Au4Li2Pd [Immm, No. 71] by LDA (remark: doubtful: it includes the strain energy of another functional's geometry) → mixing energy relative to Au4Li3 and Au4Pd3 in the Immm structure -17.60 meV per atom